We ran r²SCAN on Bi on Si's site at the Frank partial of vacancy type in Si [Fd-3m] (Burgers vector 1/3⟨111⟩, line along ⟨110⟩, fault plane (111), core structure: 5/7 ring, with every atom fourfold, one defect per 15.4 Å of line) (remark: this method missed its lab check) and found that its defect–dislocation interaction energy at defect charge q = +1, with attraction counted as positive is 0.76 eV.
We ran HSE06 on r2SCAN geometries on interstitial B at the threading edge (a-type) dislocation in CSi [P6_3mc] (4H crystal, dislocation running along [0001], b = 1/3⟨11-20⟩, plane of glide (1-100), energetically preferred core of those found, line coverage of one defect per 10.1 Å) (remark: the same calculation in r2SCAN missed its lab check in Si; may not be converged with the cell's size; a better reconstructed core would probably bind less) and found that its dislocation binding energy for a Fermi level 0.97 eV above the valence band maximum, positive if attractive is 8.14 eV and its dislocation binding energy for a Fermi level 1.89 eV above the valence band maximum, positive if attractive is 9.35 eV.
When C on Ga's site at the Ga core of the Lomer edge dislocation in AsGa [F-43m] (Burgers vector 1/2⟨110⟩, line along ⟨110⟩, glide plane (001), core structure: 5/7 ring, one defect per 16.0 Å of line) is calculated with r²SCAN (remark: this method missed its lab check in Si; the clean dislocation would itself be charged; includes the potential of a charged line, which depends on the cell; the crystal between the cell's cores is strongly sheared), the defect–dislocation interaction energy at defect charge q = +1, with attraction counted as positive is 2.16 eV.